DFT results

reduced-density amorphous InGaZnO4 (ρ = 4.75 g cm⁻³), Zn atom (bonded to 4 O; 3.40 Å from the defect) at an O vacancy holding one H (charge +1; as H on metal; the missing O was bonded to 2 In, 1 Ga and 1 Zn; nearest metals Ga at 2.0 Å, In at 2.0 Å, In at 2.5 Å, Zn at 2.8 Å and Zn at 3.5 Å) / HSE06 on r²SCAN geometries (remark: such values missed their lab check; a learned potential made the glass) / quadrupole coupling C_Q of ⁶⁷Zn: 23.5 MHz